Re2Al (I4/mmm) by DFT (PBEsol) → density of electronic states g(E) within roughly 0.4 eV on either side of the Fermi level 0.430 states/eV per atom